First-principles data

Calculations on BaLaZn3 (space group Cmcm) with r2SCAN+rVV10 yield a density ρ of 5.69 g/cm^3, an E_hull (compound itself excluded from the hull) of 58 meV per atom, an E_coh per atom of 2.55 eV/atom and a total DOS at the Fermi energy of 0.98 per eV per atom.
With r2SCAN meta-GGA, we obtain for Zn3BeAlAsS4 (space group P1) an E_f of -0.92 eV/atom.
With r2SCAN+rVV10, we obtain for Rb2Ba4Sr2Ti7O20Cl2 (space group Fmm2) a magnetic moment per atom of 0.00 μB per atom.
With r2SCAN+U, we obtain for NiTc2O8 (space group P213) a density ρ of 3.61 g/cm^3 and an E_hull (compound itself excluded from the hull) of 15 meV per atom.